First-principles data

r2SCAN predicts that a Zn atom (bonded to 5 O; to 4 O without the defect; 2.41 Å from the defect) at interstitial H (charge +1; as a hydroxyl; nearest metals Ga at 2.2 Å, Zn at 2.4 Å, Zn at 2.6 Å, Ga at 2.9 Å and In at 2.9 Å) in amorphous mixed oxide of indium, gallium and zinc in the atomic proportions 2:1:3 (remark: such values missed their lab check; a learned potential made the glass) has a C_Q(⁶⁷Zn) of -28.1 MHz and an asymmetry parameter of the nuclear quadrupole interaction of 0.22.

r2SCAN predicts that a Zn atom (neighbours O at 1.94, 1.96 and 1.97 Å; H at 1.63 Å; nearest metal Zn at 2.73 Å; 1.63 Å from the defect) at interstitial H (charge -1; as H on metal; nearest metals Zn at 1.6 Å, Zn at 1.6 Å, Zn at 2.6 Å, Zn at 2.7 Å and Zn at 2.9 Å) in amorphous InZnO_x (In/Zn = 1/5) (remark: such values missed their lab check; a learned potential made the glass; the structure isn't a minimum in HSE06; usually not the lowest form at this charge; includes a lasting rearrangement of the glass) has a C_Q(⁶⁷Zn) of 20.0 MHz and an asymmetry parameter of the nuclear quadrupole interaction of 0.71.

LAK on r2SCAN geometries predicts that a Zn atom (neighbours O at 1.90, 2.03 and 2.06 Å; H at 1.70 Å; nearest metal Zn at 2.83 Å; 1.7 Å from the defect) at two interstitial H from a split H2 (charge 0; as one H on metal and a hydroxyl; the metals nearest to either H are Zn at 1.7 Å, In at 2.1 Å, In at 2.6 Å, In at 2.8 Å and In at 2.9 Å) in amorphous InZnO_x (In/Zn = 2/1) (remark: such values missed their lab check; a learned potential made the glass) has a C_Q(⁶⁷Zn) of -22.2 MHz and an asymmetry parameter of the nuclear quadrupole interaction of 0.32.

LAK on r2SCAN geometries predicts that a Zn atom (bonded to 4 O; to 3 O without the defect; 3.88 Å from the defect) at an O vacancy with one H 2.9 Å away (charge -1; as H on metal; the missing O was bonded to 1 Ga and 2 Zn; the metals nearest to the vacant site are Ga at 1.5 Å, Zn at 1.7 Å, Zn at 1.8 Å, Zn at 2.7 Å and Ga at 3.3 Å) in amorphous In-Ga-Zn oxide (In:Ga:Zn = 1:3:6) (remark: such values missed their lab check; a learned potential made the glass; metals trap two of the electrons, and in HSE06 such forms are almost never as stable as charge +1) has a C_Q(⁶⁷Zn) of 27.9 MHz.